{"compound": "strontium magnesium bismuth antimonide (Sr2MgBiSb)", "space_group": "No. 36", "method": "r2SCAN and r2SCAN+rVV10", "largest electro-optic tensor element rij [pm/V]": 2.63, "(n³r)_max [pm/V]": 71.8, "largest n³r divided by the dielectric constant along the field [pm/V]": 4.58}
{"compound": "ordered Cd0.5Zn0.5S", "space_group": "No. 31", "method": "r²SCAN", "largest electro-optic tensor element rij [pm/V]": 2.46, "(n³r)_max [pm/V]": 31.3, "largest n³r divided by the dielectric constant along the field [pm/V]": 3.39}
{"compound": "MgTi2O5", "space_group": "Cmc21", "method": "r²SCAN", "largest electro-optic tensor element rij [pm/V]": 9.45, "(n³r)_max [pm/V]": 111, "largest n³r divided by the dielectric constant along the field [pm/V]": 2.17}
{"compound": "HgAg2GeS4", "space_group": "No. 7", "method": "r²SCAN", "largest electro-optic tensor element rij [pm/V]": 8.60, "(n³r)_max [pm/V]": 178, "largest n³r divided by the dielectric constant along the field [pm/V]": 13.7}
{"compound": "wurtz-stannite CdCu2SiS4", "method": "r²SCAN", "largest electro-optic tensor element rij [pm/V]": 1.44, "(n³r)_max [pm/V]": 26.5, "largest n³r divided by the dielectric constant along the field [pm/V]": 2.81}
{"compound": "BiMgO2F", "space_group": "P4mm", "method": "r²SCAN", "largest electro-optic tensor element rij [pm/V]": 3.43, "(n³r)_max [pm/V]": 18.7, "largest n³r divided by the dielectric constant along the field [pm/V]": 3.79}
{"compound": "BaCaTi2N4", "space_group": "P4mm", "method": "r²SCAN", "largest electro-optic tensor element rij [pm/V]": 1.21, "(n³r)_max [pm/V]": 25.0, "largest n³r divided by the dielectric constant along the field [pm/V]": 0.70}
{"compound": "beryllium zinc tin arsenide (BeZnSn2As4)", "space_group": "No. 82", "method": "r²SCAN", "largest electro-optic tensor element rij [pm/V]": 1.96, "(n³r)_max [pm/V]": 85.5, "largest n³r divided by the dielectric constant along the field [pm/V]": 5.94}
{"compound": "barium strontium yttrium oxide (BaSrY4O8)", "space_group": "No. 26", "method": "r²SCAN", "largest electro-optic tensor element rij [pm/V]": 0.59, "(n³r)_max [pm/V]": 4.47, "largest n³r divided by the dielectric constant along the field [pm/V]": 0.21}
{"compound": "CdSbP", "space_group": "C2", "method": "r2SCAN and r2SCAN+rVV10", "largest electro-optic tensor element rij [pm/V]": 3.90, "(n³r)_max [pm/V]": 328, "largest n³r divided by the dielectric constant along the field [pm/V]": 17.2}
{"compound": "ABW-type LiZnPO4·H2O", "method": "r²SCAN", "largest electro-optic tensor element rij [pm/V]": 0.74, "(n³r)_max [pm/V]": 2.84, "largest n³r divided by the dielectric constant along the field [pm/V]": 0.56}
{"compound": "β-SeO2", "method": "r2SCAN and r2SCAN+rVV10", "largest electro-optic tensor element rij [pm/V]": 11.4, "(n³r)_max [pm/V]": 87.6, "largest n³r divided by the dielectric constant along the field [pm/V]": 10.2}
{"compound": "Cu2Y2O2SeS", "space_group": "No. 99", "method": "r²SCAN", "largest electro-optic tensor element rij [pm/V]": 1.10, "(n³r)_max [pm/V]": 18.0, "largest n³r divided by the dielectric constant along the field [pm/V]": 1.00}
{"compound": "bismuth gallium oxide (BiGaO3)", "space_group": "No. 161", "method": "r²SCAN", "largest electro-optic tensor element rij [pm/V]": 14.6, "(n³r)_max [pm/V]": 188, "largest n³r divided by the dielectric constant along the field [pm/V]": 5.75}
{"compound": "MgSrBaTeO6", "space_group": "No. 216", "method": "r²SCAN", "largest electro-optic tensor element rij [pm/V]": 1.09, "(n³r)_max [pm/V]": 7.47, "largest n³r divided by the dielectric constant along the field [pm/V]": 0.44, "refractive index (RI)": 1.898}
{"compound": "ordered Mg0.75Hg0.25S", "space_group": "No. 215", "method": "r²SCAN", "largest electro-optic tensor element rij [pm/V]": 3.67, "(n³r)_max [pm/V]": 36.5, "largest n³r divided by the dielectric constant along the field [pm/V]": 4.30, "refractive index (RI)": 2.15}
{"compound": "Cu2MgSiTe4", "space_group": "I-42m", "method": "r2SCAN and r2SCAN+rVV10", "largest electro-optic tensor element rij [pm/V]": 5.81, "(n³r)_max [pm/V]": 163, "largest n³r divided by the dielectric constant along the field [pm/V]": 15.3}
{"compound": "zinc selenide (ZnSe)", "space_group": "No. 160", "method": "r²SCAN", "largest electro-optic tensor element rij [pm/V]": 2.80, "(n³r)_max [pm/V]": 45.2, "largest n³r divided by the dielectric constant along the field [pm/V]": 4.75}
{"compound": "KGe3TaO9", "space_group": "No. 188", "method": "r²SCAN", "largest electro-optic tensor element rij [pm/V]": 0.44, "(n³r)_max [pm/V]": 2.20, "largest n³r divided by the dielectric constant along the field [pm/V]": 0.25}
{"compound": "Hg2NaO2I", "space_group": "No. 180", "method": "r²SCAN", "largest electro-optic tensor element rij [pm/V]": 0.02, "(n³r)_max [pm/V]": 0.22, "largest n³r divided by the dielectric constant along the field [pm/V]": 0.02}
{"compound": "ST12 Ge", "method": "r²SCAN", "largest electro-optic tensor element rij [pm/V]": 0.07, "(n³r)_max [pm/V]": 8.27, "largest n³r divided by the dielectric constant along the field [pm/V]": 0.29}
{"compound": "Mo3Se2S4", "space_group": "No. 156", "method": "r2SCAN and r2SCAN+rVV10", "largest electro-optic tensor element rij [pm/V]": 1.21, "(n³r)_max [pm/V]": 14.9, "largest n³r divided by the dielectric constant along the field [pm/V]": 2.78}
{"compound": "stibnite (Sb2S3)", "method": "r2SCAN+rVV10", "largest electro-optic tensor element rij [pm/V]": 0.00, "(n³r)_max [pm/V]": 0.00, "largest n³r divided by the dielectric constant along the field [pm/V]": 0.00}
{"compound": "barium yttrium gallium sulfide (Ba2YGaS5)", "space_group": "No. 36", "method": "r2SCAN and r2SCAN+rVV10", "largest electro-optic tensor element rij [pm/V]": 2.23, "(n³r)_max [pm/V]": 24.7, "largest n³r divided by the dielectric constant along the field [pm/V]": 2.17}
{"compound": "orthorhombic AlLi3F6", "method": "r²SCAN", "largest electro-optic tensor element rij [pm/V]": 0.24, "(n³r)_max [pm/V]": 0.65, "largest n³r divided by the dielectric constant along the field [pm/V]": 0.09}
{"compound": "HgAsP", "space_group": "No. 160", "method": "r2SCAN and r2SCAN+rVV10", "largest electro-optic tensor element rij [pm/V]": 2.53, "(n³r)_max [pm/V]": 128, "largest n³r divided by the dielectric constant along the field [pm/V]": 9.25}
{"compound": "Sr2ZnAs2", "space_group": "Cmc21", "method": "r2SCAN and r2SCAN+rVV10", "largest electro-optic tensor element rij [pm/V]": 0.97, "(n³r)_max [pm/V]": 26.0, "largest n³r divided by the dielectric constant along the field [pm/V]": 1.54}
{"compound": "Cu6ZrWS8", "space_group": "F-43m", "method": "r²SCAN", "largest electro-optic tensor element rij [pm/V]": 0.31, "(n³r)_max [pm/V]": 4.74, "largest n³r divided by the dielectric constant along the field [pm/V]": 0.72, "refractive index (RI)": 2.479}
{"compound": "ordered Mg0.25Cd0.75O", "space_group": "No. 215", "method": "r²SCAN", "largest electro-optic tensor element rij [pm/V]": 5.36, "(n³r)_max [pm/V]": 57.3, "largest n³r divided by the dielectric constant along the field [pm/V]": 6.08, "refractive index (RI)": 2.203}
{"compound": "copper zinc hafnium sulfide (Cu2ZnHfS4)", "space_group": "No. 121", "method": "r²SCAN", "largest electro-optic tensor element rij [pm/V]": 2.87, "(n³r)_max [pm/V]": 59.2, "largest n³r divided by the dielectric constant along the field [pm/V]": 5.80}
{"compound": "MgLaON", "space_group": "No. 29", "method": "r²SCAN", "largest electro-optic tensor element rij [pm/V]": 4.56, "(n³r)_max [pm/V]": 59.4, "largest n³r divided by the dielectric constant along the field [pm/V]": 2.39}
{"compound": "irarsite (IrAsS)", "space_group": "No. 198", "method": "r²SCAN", "largest electro-optic tensor element rij [pm/V]": 0.12, "(n³r)_max [pm/V]": 6.18, "largest n³r divided by the dielectric constant along the field [pm/V]": 0.37, "refractive index (RI)": 3.719}